Computed values

Q: What does HSE06 on r²SCAN geometries give for a Ga atom (bonded to 4 O; 3.77 Å from the defect) at interstitial H (charge +1; as a hydroxyl; nearest metals Zn at 2.5 Å, Zn at 2.5 Å, In at 2.6 Å, Zn at 2.7 Å and In at 2.7 Å) in In-Ga-Zn oxide (amorphous, 1:1:4 metal atomic ratio) (remark: such values missed their lab check; a learned potential made the glass; includes a lasting rearrangement of the glass)?
A: The nuclear quadrupole coupling constant C_Q of ⁷¹Ga is 16.5 MHz.

Task: estimate the DFT-r2SCAN result for a Ga atom (bonded to 4 O; 3.72 Å from the defect) at an O vacancy holding one H (charge +1; as H on metal; the missing O was bonded to 3 Ga; nearest metals Ga at 1.7 Å, Ga at 1.9 Å, Ga at 2.1 Å, Ga at 3.3 Å and Ga at 3.4 Å) in amorphous form of Ga$_2$O$_3$ (remark: such values missed their lab check; a learned potential made the glass).
Answer: nuclear quadrupole coupling constant C_Q of ⁷¹Ga 30.4 MHz and η$_Q$ 0.26

Task: estimate the LAK on r²SCAN geometries result for a Ga atom (bonded to 5 O; 3.91 Å from the defect) at an O vacancy (charge 0; the missing O was bonded to 2 In, 1 Ga and 1 Zn; nearest metals In at 2.0 Å, In at 2.1 Å, Ga at 2.4 Å, Zn at 2.4 Å and In at 3.2 Å) in amorphous InGaZnO4 (remark: such values missed their lab check; a learned potential made the glass).
Answer: nuclear quadrupole coupling constant C_Q of ⁷¹Ga 10.6 MHz

Q: What does HSE06 on r²SCAN geometries give for a Ga atom (bonded to 5 O; 3.68 Å from the defect) at an O vacancy holding one H (charge -1; as H on metal; the missing O was bonded to 1 Ga and 3 Zn; nearest metals Ga at 1.6 Å, Zn at 1.6 Å, Ga at 2.0 Å, Ga at 3.2 Å and Ga at 3.3 Å) in amorphous In-Ga-Zn oxide (In:Ga:Zn = 1:3:2) (remark: such values missed their lab check; a learned potential made the glass; it may ionize in a larger cell; metals trap two of the electrons, and in HSE06 such forms are almost never as stable as charge +1)?
A: The nuclear quadrupole coupling constant C_Q of ⁷¹Ga is 36.9 MHz.

Task: estimate the LAK on r²SCAN geometries result for a Ga atom (bonded to 4 O; 2.42 Å from the defect) at interstitial H (charge +1; as a hydroxyl; nearest metals Zn at 2.3 Å, Ga at 2.4 Å, Ga at 2.7 Å, Zn at 2.9 Å and Zn at 3.1 Å) in In-Ga-Zn oxide (amorphous, 1:1:2 metal atomic ratio) (remark: such values missed their lab check; a learned potential made the glass; includes a lasting rearrangement of the glass).
Answer: nuclear quadrupole coupling constant C_Q of ⁷¹Ga 17.8 MHz

Q: What does HSE06 on r²SCAN geometries give for a Ga atom (bonded to 4 O; 3.43 Å from the defect) at an O vacancy holding one H (charge +1; as H on metal; the missing O was bonded to 3 Ga; nearest metals Ga at 1.8 Å, Ga at 2.2 Å, Ga at 2.4 Å, Ga at 3.3 Å and Ga at 3.5 Å) in Ga-Zn-O in the amorphous phase (Ga:Zn at. ratio 5:1) (remark: such values missed their lab check; a learned potential made the glass)?
A: The nuclear quadrupole coupling constant C_Q of ⁷¹Ga is 21.4 MHz.